First-principles data

crystal	symmetry	case	functional	(S²σ/τ)_max at T = 300 K [×10¹⁰ W/(m K² s)]	(S²σ/τ)_max at T = 600 K [×10¹⁰ W/(m K² s)]	(S²σ/τ)_max at T = 900 K [×10¹⁰ W/(m K² s)]
SmAuSn	No. 186	p-type transport	HSE06	0.69	1.6	4.2